First-principles data

Within r²SCAN, the (10-10) facet of intermetallic YMgAl (#189) is found to have a r2SCAN molecular adsorption energy of H$_2$ of -0.32 eV. The (113) surface of Ca2MgIn8 (P4/mmm) was studied in r²SCAN, where its r2SCAN molecular adsorption energy of H$_2$ equals -0.09 eV. The (112) facet of intermetallic Ca$_2$AgAu$_2$ (#71) was studied in r²SCAN, where its r2SCAN molecular adsorption energy of H$_2$ equals -0.06 eV. Within r²SCAN, the (110) facet of zincblende MgSe (#216) is found to have a r2SCAN molecular adsorption energy of H$_2$ of -0.13 eV. The (010) facet of CaRuO$_4$ (calcium ruthenium oxide) (#63) was studied in r²SCAN, where its r2SCAN molecular adsorption energy of H$_2$ equals -0.08 eV. Within r²SCAN, the (100) facet of intermetallic Ti$_6$PtAu (#200) is found to have a r2SCAN molecular adsorption energy of H$_2$ of -0.43 eV. The (110) facet of Hf$_8$C$_3$N$_5$ (#139) was studied in r²SCAN, where its r2SCAN molecular adsorption energy of H$_2$ equals -0.15 eV. The (01-12) facet of Sc$_5$Hf$_3$N$_8$ (scandium hafnium nitride) (#166) was studied in r²SCAN, where its r2SCAN molecular adsorption energy of H$_2$ equals -0.11 eV. Within r²SCAN, the (1 0 3) Cu2DyGe2 surface (#139) is found to have a r2SCAN molecular adsorption energy of H$_2$ of -0.19 eV. Within r²SCAN, the (10-11) facet of intermetallic CeGa$_2$ (#191) is found to have a r2SCAN molecular adsorption energy of H$_2$ of -0.18 eV. Within r²SCAN, the (01-11) facet of La$_2$O$_2$Se (#164) is found to have a r2SCAN molecular adsorption energy of H$_2$ of -0.08 eV. The (10-1) surface of ScNb3O9 (P21/m) was studied in r²SCAN, where its r2SCAN molecular adsorption energy of H$_2$ equals -0.17 eV. The (101) surface of Ruddlesden-Popper Sr3Fe2O6 (I4/mmm) was studied in r²SCAN, where its r2SCAN molecular adsorption energy of H$_2$ equals -0.13 eV. Within r²SCAN, the (100) surface of Ca2Ga2O5 (Ima2) is found to have a r2SCAN molecular adsorption energy of H$_2$ of -0.11 eV. The (010) facet of BaMo$_3$O$_{10}$ (barium molybdenum oxide) (#14) was studied in r²SCAN, where its r2SCAN molecular adsorption energy of H$_2$ equals -0.08 eV. Within r²SCAN, the (010) facet of SnCdAg$_2$Se$_3$S (#8) is found to have a r2SCAN molecular adsorption energy of H$_2$ of -0.08 eV. Within r²SCAN, the (112) facet of orthorhombic VCrO$_4$ is found to have a r2SCAN molecular adsorption energy of H$_2$ of -0.21 eV. The (001) facet of PaSnSb (protactinium tin antimonide) (#139) was studied in r²SCAN, where its r2SCAN molecular adsorption energy of H$_2$ equals -0.15 eV. The (010) facet of BaIrO$_3$ (barium iridium oxide) (#15) was studied in r²SCAN, where its r2SCAN molecular adsorption energy of H$_2$ equals -0.07 eV. The (001) facet of LaBiSe (lanthanum bismuth selenide) (#129) was studied in r²SCAN, where its r2SCAN molecular adsorption energy of H$_2$ equals -0.12 eV. Within r²SCAN, the (100) facet of Mn$_6$FeSnN$_2$ (manganese iron tin nitride) (#225) is found to have a r2SCAN molecular adsorption energy of H$_2$ of -0.36 eV. Within r²SCAN, the (10-10) facet of Zr$_5$Sn$_3$Si (zirconium tin silicide) (#193) is found to have a r2SCAN molecular adsorption energy of H$_2$ of -0.30 eV. The (0001) facet of intermetallic LiMgGa$_4$ (#164) was studied in r²SCAN, where its r2SCAN molecular adsorption energy of H$_2$ equals -0.10 eV. Within r²SCAN, the (01-12) facet of In$_2$S$_3$ (indium sulfide) (#167) is found to have a r2SCAN molecular adsorption energy of H$_2$ of -0.06 eV.